Computed values

A (100)-oriented surface of RuRhNi2 (space group I-4m2) (3.6 Å thick film) was studied in r2SCAN+rVV10, where its DOS near E_F (about ±0.2 eV) equals 1.649 states/eV per atom.
A (110)-oriented surface of Pd7SnP2 (space group Fmmm) (5.9 Å thick film) was studied in BEEF-vdW, where its DOS near E_F (about ±0.2 eV) equals 0.491 states/eV per atom.
Within DFT-LDA, SnPo (space group F-43m) is found to have a DOS near E_F (about ±0.2 eV) of 0.393 states/eV per atom and an average electron speed at the Fermi level of 5.249 10⁵ m/s.
NpS2 (space group P4/nmm) was studied in r2SCAN-L, where its DOS near E_F (about ±0.2 eV) equals 1.180 states/eV per atom, its spin polarization ratio near the Fermi energy equals 74.79 % and its maximum atom-resolved spin moment equals 3.561 Bohr magnetons.
The (100) surface of Ta2AuAl (space group I4/mmm) (9.7 Å film) was studied in r2SCAN+SOC, where its DOS near E_F (about ±0.2 eV) equals 0.643 states/eV per atom.
Within HSE06 hybrid DFT, a (110) film of Y2CuGa (about 7 Å thick) is found to have a DOS near E_F (about ±0.2 eV) of 0.519 states/eV per atom.
A (101)-oriented surface of Sr2Cu (space group I4/mmm) (11.0 Å thick film) was studied in r2SCAN meta-GGA, where its DOS near E_F (about ±0.2 eV) equals 0.807 states/eV per atom.
A (110) thin film of Rh5Ni (film thickness ~8 Å, {100}-oriented with respect to the parent cubic axes, Pd in place of the outermost Ni) was studied in DFT (PBEsol), where its DOS near E_F (about ±0.2 eV) equals 1.941 states/eV per atom.
The (101) surface of Ga6Sn (space group P4/nbm) (9.4 Å film) was studied in DFT (PBEsol), where its DOS near E_F (about ±0.2 eV) equals 0.410 states/eV per atom.
Within DFT (PBEsol), the (101) surface of TaPd5Al4 (space group P4/mmm) (5.8 Å film) is found to have a DOS near E_F (about ±0.2 eV) of 0.543 states/eV per atom.
A (110)-oriented surface of elemental gallium-III (18.0 Å thick film) was studied in HSE06 hybrid DFT, where its DOS near E_F (about ±0.2 eV) equals 0.335 states/eV per atom.
Within r2SCAN meta-GGA, a (110)-oriented surface of Ti2TaSb (space group P4/mmm) (4.9 Å thick film) is found to have a DOS near E_F (about ±0.2 eV) of 1.259 states/eV per atom.
A (100)-oriented surface of V5GaAl2 (space group I4/mmm) (3.7 Å thick film) was studied in DFT-LDA, where its DOS near E_F (about ±0.2 eV) equals 1.272 states/eV per atom.
Within WC, Y2PdGe (space group Amm2) is found to have a DOS near E_F (about ±0.2 eV) of 0.519 states/eV per atom and an average electron speed at the Fermi level of 3.284 10⁵ m/s.
Within HSE06 hybrid DFT, a (11-20)-oriented surface of FePd3 (space group R-3m) (6.8 Å thick film) (remark: doubtful: the cells may be in different spin or electronic states, so their differences needn't come from the stated change) is found to have a DOS near E_F (about ±0.2 eV) of 0.355 states/eV per atom, a spin polarization ratio near the Fermi energy of -36.07 % and a maximum atom-resolved spin moment of 3.473 Bohr magnetons.
A (101)-oriented surface of IrPtSn4 (space group P4/mmm) (7.4 Å thick film) was studied in HSE06 hybrid DFT, where its DOS near E_F (about ±0.2 eV) equals 0.285 states/eV per atom.
A (101) thin film of Mg2Y3Sc (thickness ≈ 14 Å, indexed as {301} in the underlying tetragonal cell) was studied in BLYP, where its DOS near E_F (about ±0.2 eV) equals 1.465 states/eV per atom.
Within r2SCAN meta-GGA, a (001) thin film of Al (aluminium) (~12 Å thick, outermost Al replaced by Nb) is found to have a DOS near E_F (about ±0.2 eV) of 0.824 states/eV per atom.
Within DFT (PBEsol), a (100)-oriented surface of Cu3In (space group I4/mmm) (7.6 Å thick film) (remark: doubtful) is found to have a DOS near E_F (about ±0.2 eV) of 0.345 states/eV per atom.
Within DFT (PBEsol), a (11-20)-oriented surface of HfPdNiAl (space group P-6m2) (10.4 Å thick film) is found to have a DOS near E_F (about ±0.2 eV) of 0.653 states/eV per atom.
The (110) surface of SrZrPt2 (space group P4/mmm) (9.6 Å film) was studied in r2SCAN+SOC, where its DOS near E_F (about ±0.2 eV) equals 0.595 states/eV per atom.
Au5BiS4 (space group P-1) was studied in DFT (PBEsol), where its DOS near E_F (about ±0.2 eV) equals 0.052 states/eV per atom, its Hill-averaged shear modulus G_H equals 12.70 GPa, its Hill Young's modulus E_H equals 33.49 GPa, its VRH Poisson's ratio equals 0.319, its v_L (polycrystal) equals 2.199 km s⁻¹ and its polycrystalline shear wave velocity equals 1.134 km s⁻¹.
A (100)-oriented surface of Ta7Mo (space group I4/mmm) (11.5 Å thick film) was studied in DFT (PBEsol), where its DOS near E_F (about ±0.2 eV) equals 1.202 states/eV per atom.
A (11-20)-oriented surface of GaAl5 (space group P-6m2) (5.7 Å thick film) was studied in HSE06 hybrid DFT, where its DOS near E_F (about ±0.2 eV) equals 0.314 states/eV per atom.